DFT results

initially bare Mo(110), then modified (added H: 21.5 per nm²), recoil ejection of MoH from the surface, kick along the outward normal to the group MoH as a whole with ligands that it shared with its neighbours, which has 10 Mo-Mo, 3 Mo-H and 1 H-Mo bonds to the surface and whose Mo lies 1.17 Å below the highest atom, 0.84 nm² cell at 0 K by r²SCAN → mean length of its Mo-Mo bonds to the surface (before the kick) 2.93 Å, mean length of its Mo-H bonds to the surface (before the kick) 1.90 Å, length of its H-Mo bond to the surface (before the kick) 1.85 Å, Mo-H bond length within the group (before the kick) 1.90 Å, total Bader charge of the group (before the kick) 0.21 e, Bader charge of the kicked Mo (before the kick) 0.52 e